1. Sr2TiTaO6 in Fm-3m: r2SCAN, from the optical spectrum plasma energy of the free electrons 3.54 eV